Task: estimate the PET-MAD-S 1.6 (machine-learned potential) result for SnBiTe3 [P21/m].
Answer: lowest zone-center optical phonon frequency (negative if imaginary) 33.07 cm-1

Task: estimate the PET-OMat-S (machine-learned potential) result for Zr5Al2C2N [R-3m].
Answer: lowest zone-center optical phonon frequency (negative if imaginary) 59.87 cm-1

Task: estimate the MACE-MPA-0 (machine-learned potential) result for Mg5Co6Al [Immm].
Answer: lowest zone-center optical phonon frequency (negative if imaginary) 30.29 cm-1

Task: estimate the r²SCAN result for Y6As2P3Te [C2/m].
Answer: lowest zone-center optical phonon frequency (negative if imaginary) 77.33 cm-1

Q: What does PET-OMat-S (machine-learned potential) give for Ti6Cd2P [P-62m]?
A: The lowest zone-center optical phonon frequency (negative if imaginary) is 87.53 cm-1.

Q: What does DFT-LDA give for Cl [Cmce] (remark: doubtful: it relaxed to a cell whose proportions differ from the given one's by over 8%)?
A: The lowest zone-center optical phonon frequency (negative if imaginary) is 40.60 cm-1.

Task: estimate the PET-OMAD-S (machine-learned potential) result for In4Al3As6Sb [R3m].
Answer: lowest zone-center optical phonon frequency (negative if imaginary) 25.67 cm-1

Task: estimate the MACE-MPA-0 (machine-learned potential) result for La4AlSiNO8 [P21/c].
Answer: lowest zone-center optical phonon frequency (negative if imaginary) 67.35 cm-1

Q: What does PET-OMat-S (machine-learned potential) give for ScCrFe2C [P4/mmm]?
A: The lowest zone-center optical phonon frequency (negative if imaginary) is 170.0 cm-1.

Task: estimate the PET-OMat-S (machine-learned potential) result for MnAlPb [P4/nmm].
Answer: lowest zone-center optical phonon frequency (negative if imaginary) 59.07 cm-1

Q: What does GGA-PBEsol give for MgTaRuCu [F-43m]?
A: The lowest zone-center optical phonon frequency (negative if imaginary) is 148.8 cm-1.

Q: What does GGA-PBEsol give for RuNi2Al3 [P4/mmm]?
A: The lowest zone-center optical phonon frequency (negative if imaginary) is 133.2 cm-1.

Q: What does SevenNet-0 (machine-learned potential) give for Ti3CrN4 [R-3m]?
A: The lowest zone-center optical phonon frequency (negative if imaginary) is 71.15 cm-1.

Task: estimate the MACE-MPA-0 (machine-learned potential) result for SbGa2NAs2 [Imm2].
Answer: lowest zone-center optical phonon frequency (negative if imaginary) -31.68 cm-1

Task: estimate the r2SCAN+rVV10 result for LaMnSbO6 [P312].
Answer: lowest zone-center optical phonon frequency (negative if imaginary) 123.8 cm-1

Task: estimate the MACE-MPA-0 (machine-learned potential) result for BaSe2Te [P-421m].
Answer: lowest zone-center optical phonon frequency (negative if imaginary) 28.66 cm-1

Q: What does PET-MAD-S 1.6 (machine-learned potential) give for Cu9NTe3 [Pm-3m]?
A: The lowest zone-center optical phonon frequency (negative if imaginary) is -70.10 cm-1.

Task: estimate the PET-OMat-S (machine-learned potential) result for Co2CuNi2Al5 [Amm2].
Answer: lowest zone-center optical phonon frequency (negative if imaginary) 52.83 cm-1

Task: estimate the PET-OMat-S (machine-learned potential) result for V8Zn [I4/mmm].
Answer: lowest zone-center optical phonon frequency (negative if imaginary) 111.9 cm-1

Q: What does MACE-MPA-0 (machine-learned potential) give for Ru3Ni2 [R-3m]?
A: The lowest zone-center optical phonon frequency (negative if imaginary) is 92.53 cm-1.

Q: What does PET-OMat-S (machine-learned potential) give for YHf4Ni5 [P4/mmm]?
A: The lowest zone-center optical phonon frequency (negative if imaginary) is 32.45 cm-1.

Task: estimate the MACE-MPA-0+D3(BJ) (machine-learned potential) result for CuSiPS [R3m].
Answer: lowest zone-center optical phonon frequency (negative if imaginary) 99.29 cm-1

Task: estimate the PET-OMat-S (machine-learned potential) result for ScRhAuSn [I-4m2].
Answer: lowest zone-center optical phonon frequency (negative if imaginary) 64.16 cm-1

Task: estimate the MACE-MPA-0 (machine-learned potential) result for Sc2Ag5 [I4/mmm].
Answer: lowest zone-center optical phonon frequency (negative if imaginary) 65.75 cm-1